First-principles data

PBEsol run on monoclinic YSc5C2 [C2/m] (remark: doubtful: it relaxed to a cell whose proportions differ from the given one's by over 8%) finished: longitudinal wave speed c_L in a polycrystal = 6.159 km/s, transverse elastic wave velocity in the polycrystal = 3.628 km/s, Debye characteristic temperature from elastic data = 443.3 K
mBEEF run on orthorhombic BaSr2Pd2 [Cmc21] finished: DOS within ~0.2 eV of E_F = 0.467 states/eV per atom
HSE06 run on BaScCuSe3 [P21/m], (010) surface, 8.0 Å film finished: calculated bandgap energy = 2.6 eV
PBEsol run on orthorhombic Mg5Y3 [Cmmm], Zn-on-Mg substitution (site 3 of 3), 1 of 20 replaced finished: DOS within ~0.4 eV of E_F = 0.824 states/eV per atom
HSE06 run on CuBiO3, thin film exposing the (100) face, ≈10-Å-thick layer with the outermost Bi substituted by As, indices in the ordered crystal's lattice basis finished: ionization energy = 6.7 eV
PBEsol run on Cu2HgSnSe2S2 [Fmm2] finished: Cu2HgSnSe4–Cu2HgSnS4 mixing energy (I-42m endmembers as reference) = 5.611 meV/atom
r2SCAN50 run on rhombohedral In2Ga2S3Se [R3m] finished: calculated widest DOS gap near the Fermi level E_F = 3.992 eV, calculated E_LUMO − E_HOMO = 3.992 eV
r2SCAN run on Sc3Ni8Sn [Cm], neutral Sc-on-Ni antisite (site 2 of 4), 36-atom cell finished: DOS within ~0.4 eV of E_F = 0.774 states/eV per atom
PET-OMat-S (machine-learned potential) run on rhombohedral Nb6Mn7(10-11) surface [R-3m], film thickness 4.1 Å finished: γ_surf = 2.7 J m-2
SCAN+rVV10 run on α-cristobalite SiO2(0 0 1) surface, film thickness 8.8 Å finished: electron affinity χ = 4.2 eV [experiment: SiO2 (amorphous): electron affinity 0.9 eV (298 K)]
r2SCAN+rVV10 run on NiAg2Cu4 [R3m], (11-20) surface, 5.3 Å film finished: work function Φ = 4.4 eV
HSE06 run on K2PdTe2 [C2/m], neutral K-on-Te antisite, 35-atom cell finished: calculated widest DOS gap near the Fermi level E_F = 0.565 eV, calculated E_LUMO − E_HOMO = 0.000 eV
r2SCAN run on orthorhombic Ta5Si3 [Fmmm], Sn-on-Si substitution (site 1 of 3), 1 of 12 replaced finished: substitution energy = 1.7 eV
vdW-DF-C09 run on Ir [R-3m], (0001) surface, 13.3 Å film (remark: doubtful: it includes the strain energy of another functional's geometry) finished: γ_surf = 3.1 J m-2
PBEsol+DMFT run on orthorhombic HfTi2N2(1 0 0) surface [Immm], film thickness 4.6 Å finished: calculated bandgap energy = 0.0 eV
r2SCAN run on D019 TiCo3 [P63/mmc], (0001) surface, 8.2 Å film (remark: doubtful) finished: total magnetic moment per atom = 0.8 μ_B/atom
PBEsol run on rhombohedral SrZn2In(11-20) surface [R3m], film thickness 6.6 Å finished: work function Φ = 3.5 eV
SevenNet-l3i5+D3(BJ) (machine-learned potential) run on monoclinic MgZn5STe2Se3 [Pm] finished: compression modulus = 58 GPa
PBEsol run on cubic Cu4InSb [F-43m] finished: atomic volume = 15 Å³/atom
PBEsol run on tetragonal CsRbTe [P4/nmm] finished: G_H = 4.93 GPa, modulus of elasticity (Hill average) = 13.03 GPa, elastic modulus C11 = 18.56 GPa, elastic modulus C12 = 9.37 GPa, elastic modulus C13 = 8.43 GPa, elastic modulus C33 = 19.65 GPa
HSE06 run on Fe2RhPd [P4/mmm], Li substituting for Pd, 1 in 8 finished: DOS within ~0.4 eV of E_F = 0.346 states/eV per atom, net magnetic moment of the simulation cell (spin only) = 0.000 Bohr magnetons, highest spin moment of any atom = 3.620 Bohr magnetons
PBEsol run on monoclinic La2PdAl2(1 1 0) surface [C2/m], film thickness 8.4 Å finished: DOS within ~0.2 eV of E_F = 0.857 states/eV per atom
HSE06 run on tetragonal Ga2Se2Te [I41md], Pd-on-Ga substitution, 1 of 12 replaced finished: substitution energy = 2.4 eV
WC run on orthorhombic BaMo2F8(0 1 0) surface [Immm], film thickness 4.2 Å (remark: not the ground state) finished: highest spin moment of any atom = 2.422 Bohr magnetons